{"compound": "Ra2BeSb2", "space_group": "Ibam", "system": "121Sb Mössbauer spectrum", "method": "r2SCAN+rVV10", "isomer shift against InSb (Sb) [mm/s]": 1.17, "quadrupole coupling (Sb) [mm/s]": 4.55, "field gradient Vzz (Sb) [×10²¹ V/m²]": -10.4, "field gradient's asymmetry (Sb)": 0.20}